Calculated properties

r2SCAN+SOC predicts that Sc8Pt4Cu2ZnCd [P2/m] has a volume of 18 Å³ per atom.
MACE-MPA-0 (machine-learned potential) predicts that monoclinic Ag2HgGeSe3Te [Cm] has a volume of 29 Å³ per atom.
TPSS predicts that monoclinic BiSbSi2O7 [C2] has a volume of 14 Å³ per atom.
r²SCAN gives monoclinic TcPdO4 [P21/c] a volume of 11 Å³ per atom.
r²SCAN gives ZrU3S4Se4 [Pm] a volume of 22 Å³ per atom.
PBEsol predicts that orthorhombic Ca2SnTe3 [Immm] has a volume of 31 Å³ per atom.
PET-MAD-S 1.6 (machine-learned potential) predicts that Cu2SiTe3 [Cm] has a volume of 26 Å³ per atom.
Stillinger-Weber (force field) gives orthorhombic Cd2HgTe3 [Pmn21] a volume of 34 Å³ per atom.
r²SCAN predicts that rhombohedral Rh4As4TeSe3 [R3] has a volume of 18 Å³ per atom.
PBEsol gives orthorhombic Mg2In5Bi [Pbam] a volume of 25 Å³ per atom.
r²SCAN gives monoclinic GaAl3Sb4 [Cm] a volume of 29 Å³ per atom.
SevenNet-0 (machine-learned potential) predicts that hexagonal Ni5Si [P-62m] has a volume of 11 Å³ per atom.
HSE06 gives orthorhombic MgZnAg4Si2S8 [Amm2] a volume of 21 Å³ per atom.
r2SCAN+rVV10 predicts that triclinic Sn4SeS3 [P1] has a volume of 25 Å³ per atom.
MACE-MPA-0 (machine-learned potential) predicts that hexagonal Au6InSb [P-6m2] has a volume of 20 Å³ per atom.
rVV10 predicts that 2H-WTe2 [P63/mmc] has a volume of 27 Å³ per atom.